thermal ALD of Cu on Cu(111) from Cu(dmap)2, then N2H4, doses: 10 Pa for 2 s then 100 Pa for 10 s, with 5 s purges, dmap: 1-dimethylamino-2-propoxide; a mean-field microkinetic model on r2SCAN+rVV10//rev-vdW-DF2 (worse than guessing on published processes) (remark: this model missed its lab check; the precursor already loosens a ligand as it lands; the model has no sink for the precursor's carbon, so any that stays limits growth; unlimited, CVD-like growth from an endless supply of gas, with solid C favoured); net Cu growth per cycle at 300 °C: 82000 atoms/nm²; net Cu growth per cycle at 400 °C: 120000 atoms/nm²